Simulation summary

Within GGA-PBEsol, a neutral missing Al atom (site 3 of 3) in ordered Al0.75In0.25Sb0.5As0.5 in Pmm2, orthorhombic (32-site supercell) (remark: doubtful) is found to have a total magnetic moment per cell of 0.399 μ_B and a highest spin moment of any atom of 0.034 μ_B. the AlN3ScY (11-20) surface in P3m1, trigonal (6.3 Å slab) was studied in GGA-PBE, where its calculated Eg^dir equals 1.406 eV. the Al3AsP2 (100) surface in Pmn21, orthorhombic (3.9 Å slab) was studied in HSE06@PBE, where its electron affinity χ equals 3.4 eV. Within GGA-PBE, a neutral missing Br atom in a sheet of cadmium bromide (36-site supercell) is found to have a total magnetic moment per cell of 1 μ_B and a highest spin moment of any atom of 0.052 μ_B. The (111) surface of Pr in Fm-3m (5.2 Å film) was studied in GGA-PBEsol, where its surface energy per unit area equals 1.1 J/m^2. IrSi2Ta in Pmn21, orthorhombic was studied in PET-MAD-S 1.6 (machine-learned potential), where its V/N equals 14 Å³/atom. An isolated sheet of ordered AsSbSe0.5TeS1.5 was studied in GGA-PBEsol (remark: doubtful), where its electron affinity χ equals 5.2 eV. BaHfO6SnSr in I-4, tetragonal was studied in HSE06@PBE, where its calculated Eg equals 5.9 eV.